Within transition-state theory on ωB97M-V//r²SCAN+rVV10, the reaction O-AlH2(NEtMe2)* + H2O → O-AlH(OH)(NEtMe2)* + H2 (co-reactant's ligand exchange; following O-H* + AlH3(NEtMe2) → O-AlH2(NEtMe2)* + H2; the grafted Al is bonded to one O and one OH of the surface) on hydroxylated (0001) surface of α-Al$_2$O$_3$ with a bridging OH density of 15.3 nm⁻² (cell cross-section 1.37 nm² parallel to the surface) (remark: r2SCAN+rVV10 missed its lab check on barriers; other bonds change too) is found to have a log10 of the rate constant of crossing the barrier in s⁻¹ (from the adsorbed state, 300 °C) of 7.0 and a log10 of the rate constant of crossing the barrier in s⁻¹ (from the adsorbed state, 400 °C) of 7.9.

Within transition-state theory on ωB97M-V//r²SCAN+rVV10, the etch step (*Ge)3GeBr + H2O(g) + H2O(g) → (*Ge)3Ge(OH) + HBr(g) + H2O(g) (H2O replacing Br, with a second H2O as the proton's relay) on Ge(111), with one Br on each top Ge atom (1.25 nm² cell) (remark: r2SCAN+rVV10 missed its lab check on barriers; a higher saddle may lie on the way) is found to have a log10 of the rate constant of crossing the barrier in s⁻¹ (from the adsorbed state, 25 °C) of -14.5, a log10 of the rate constant of crossing the barrier in s⁻¹ (from the adsorbed state, 250 °C) of -4.8 and a log10 of the rate constant of crossing the barrier in s⁻¹ (from the adsorbed state, 600 °C) of 0.2.